Compound  Space group  System  Functional  Remark  Surface energy per unit area [J/m2]
HgBe4Te5  I-4  (130) surface  r²SCAN+rVV10  -  0.61
LaPtN  P42/mmc  (101) surface  r2SCAN meta-GGA  -  0.95
La3TaSeS6  #173  (10-12) facet  r2SCAN meta-GGA  -  0.57
Na3As  P63/mmc  (21-30) surface  r²SCAN+rVV10  -  0.52
Hf2ZrTa2Fe2Os5Ir3Al5  #5  (011) facet, spin polarization neglected  r2SCAN meta-GGA  may be polar  3.06
Li2CuGa4  P4/mmm  (103) surface  r2SCAN meta-GGA  -  0.69
Ba6Lu2Al4O15  #13  (001) facet  r2SCAN meta-GGA  -  1.21
La3Rh2O7  Cmc21  (001) surface  r2SCAN meta-GGA  -  0.99
Sr8ON4  F-43m  (311) surface  r²SCAN+rVV10  may be polar  0.67
ScNi3  #115  (110) facet  r2SCAN meta-GGA  -  2.15
HfMo2N4  #58  (100) facet  r2SCAN meta-GGA  -  2.52
TaP  P63/mmc  (10-10) surface  r2SCAN meta-GGA  -  1.89
Mg2Ni3Cu  #166  (0001) facet, spin polarization neglected  r2SCAN meta-GGA  -  1.68
ZnAl2Se4  I-4  (101) surface  r²SCAN+rVV10  -  0.77
ThCr2Si2-type SmCo2Si2  -  (103) facet, spin polarization neglected  r2SCAN meta-GGA  -  1.82
Ta3C2  #164  (0001) facet  r2SCAN meta-GGA  perhaps lowered by a distortion  2.54
Fe4Pt3Au  P4/mmm  (110) surface  r2SCAN meta-GGA  -  2.11
Zn3Ti2O7  #36  (100) facet  r2SCAN meta-GGA  -  1.02
ZrTaC2  #141  (001) facet  r2SCAN meta-GGA  -  1.66
LiInI2  I-42d  (110) surface  r²SCAN+rVV10  -  0.12
CsSn2Br5  I4/mcm  (213) surface  r²SCAN+rVV10  -  0.24
Cd2TeSe  #115  (100) facet  r²SCAN+rVV10  -  0.41
Mg3Ga2Te4O18  P321  (10-11) surface  r2SCAN meta-GGA  may be polar  1.29
FeNi24Ga4Si3  #221  (100) facet  r2SCAN meta-GGA  -  2.34